First-principles data

Ca2Pd3AgAs4 (P-4m2), gold incorporated on the silver sublattice, substitution level 1/4; SG4; average DOS within approximately ±0.4 eV of the Fermi level: 0.348 states/eV per atom
BaPtGaSn2 (I4mm), antimony incorporated on the tin sublattice, x_Sb = 5%; PBEsol; average DOS within approximately ±0.4 eV of the Fermi level: 0.365 states/eV per atom
Cu4In (C2/c); HISS; average DOS within approximately ±0.4 eV of the Fermi level: 0.220 states/eV per atom
Hf4ZrC2N3 (I4mm); PBEsol; average DOS within approximately ±0.4 eV of the Fermi level: 0.252 states/eV per atom
Ir3Cu4Al3 (P-1), silver incorporated on the copper sublattice (next to 4 Al, 4 Cu and 3 Ir), substitution level 1/12; PBEsol; average DOS within approximately ±0.4 eV of the Fermi level: 0.454 states/eV per atom
W2Ir9Pt (P4/mmm), neutral iridium vacancy defect (site 1 of 4), 48-atom simulation cell; r²SCAN+SOC; average DOS within approximately ±0.4 eV of the Fermi level: 0.651 states/eV per atom
Au2Zn3Sn2 (P63/mmc); HISS; average DOS within approximately ±0.4 eV of the Fermi level: 0.282 states/eV per atom
W2TiMoTe8 (Pmm2), neutral Te-on-W antisite (site 1 of 2), 24-atom cell; r²SCAN+rVV10; average DOS within approximately ±0.4 eV of the Fermi level: 0.537 states/eV per atom
Na2AgPbCl6 (R3), magnesium incorporated on the sodium sublattice (site 1 of 2), substitution level 1/8; MS-PBEl; average DOS within approximately ±0.4 eV of the Fermi level: 0.324 states/eV per atom
Ni2InTe (Pbcm); r2SCAN; average DOS within approximately ±0.4 eV of the Fermi level: 0.560 states/eV per atom
Nb3Ru (P4/mmm), neutral ruthenium vacancy defect, 32-atom simulation cell; MS-PBEl; average DOS within approximately ±0.4 eV of the Fermi level: 0.690 states/eV per atom
A15 Nb3In; r2SCAN; average DOS within approximately ±0.4 eV of the Fermi level: 1.266 states/eV per atom